Calculated properties

| Compound | Space group | Case | Method | Remark | Result | experimental value |
|---|---|---|---|---|---|---|
| Sc<sub>3</sub>YTe<sub>6</sub> | Fdd2, no. 43 | - | r2SCAN+rVV10 | - | atomic volume 30.8 Å³/atom | - |
| LaAl7V6O18 | R-3 | (3-2-12) surface | DFT-r2SCAN | may be polar | specific surface energy 1.32 J m⁻² | - |
| Al<sub>3</sub>CuLa | I4mm, no. 107 | - | DFT-PBEsol | - | G-modulus 56 GPa; Young's modulus of elasticity 139 GPa | - |
| Ni<sub>6</sub>KO<sub>12</sub> | I4/m, no. 87 | double counting: following, bands: r2scan, kelvin: 600 | r2SCAN+DMFT at 600 K, paramagnetic | - | band gap of the paramagnetic state from DMFT 0.0 eV; DMFT mass enhancement 1/Z 1.30; DMFT Sommerfeld coefficient per mole of formula units 28.2 mJ/(mol K²); largest persistent on-site moment along one axis in the paramagnetic DMFT solution 0.16 μB; maximum DMFT instantaneous local moment √⟨m_z²⟩ 1.19 μB | - |
| LaIn3O6 | Pmc21 | - | DFT-r2SCAN | - | atomic volume 13.3 Å³/atom | - |
| MgCu2-type Al<sub>2</sub>La | - | - | DFT-r2SCAN | - | ΔE<sub>f</sub> -0.54 eV atom⁻¹ | formation enthalpy -36.1 kcal/mol, or -0.522 eV/atom (298 K) |
| MnW<sub>2</sub>B<sub>4</sub> | Immm, no. 71 | - | r2SCAN with spin-orbit coupling in second variation | - | μ<sub>orb</sub> of the most magnetic atom (r2SCAN) 0.028 μB | - |
| Cu(OH)Br | P-1 | - | r2SCAN+rVV10 | - | atomic volume 14.8 Å³/atom | - |